Calculated properties

Sn$_6$SiC (space group No. 156)
functional: r2SCAN+rVV10
enthalpy of formation: 0.49 eV per atom